DFT results

Compound & Space group & Case & Method & Result \\
\hline
RbHfF5 & Cmce, orthorhombic & (100) surface & r²SCAN & energy of adsorption of CO using the density functional chosen for this attempt -0.15 eV \\
Cs4InI5 & R-3m, rhombohedral & (0001) surface & r2SCAN+rVV10 & energy of adsorption of CO using the density functional chosen for this attempt -0.241 eV; CO bond length after adsorption 1.128 Å \\
TlInS & P31m, trigonal & (10-10) surface & r2SCAN+rVV10 & energy of adsorption of CO using the density functional chosen for this attempt -0.25 eV \\
Rb2Sn3Br8 & C2/m, monoclinic & (31-1) surface & r2SCAN+rVV10 & energy of adsorption of CO using the density functional chosen for this attempt -0.221 eV; CO bond length after adsorption 1.125 Å \\